compound & space group & theory & quadrupole coupling size (Bi) [MHz] & highest NQR line (Bi) [MHz] \\
\hline
monoclinic K₃La₂BiS₆ & C2/m, #12 & r2SCAN+rVV10 & 45.9 & 7.66 \\